DFT results

crystal	space group	functional	volume per atom [Å³ per atom]
Mg2Zn2SeTe3	P-4m2, No. 115	OFR2	29
ZrFe4Au	F-43m, No. 216	r2SCAN+rVV10	14